With SevenNet-0 (machine-learned potential), we obtain for ScAgS2 (space group P3m1) a K_0 of 62 GPa.
With rVV10, we obtain for ZrSn2S5Se (space group Cm) a K_0 of 34 GPa.
With PET-OMat-S (machine-learned potential), we obtain for Mg2PdIn (space group P4/mmm) a K_0 of 62 GPa.
With r2SCAN meta-GGA, we obtain for SrSnHgO2Cl2 (space group Cm) a K_0 of 38 GPa.
Calculations on MgScIrSi (space group F-43m) with DFT (PBEsol) yield a K_0 of 147 GPa.
Calculations on MgTiPtCu (space group F-43m) with PET-OMat-S (machine-learned potential) yield a K_0 of 126 GPa.
With DFT (PBEsol), we obtain for TaAlW2 (space group Fm-3m) a K_0 of 232 GPa.
With DFT (PBEsol), we obtain for Cu2HgSnSeTe3 (space group Cm) a K_0 of 54 GPa.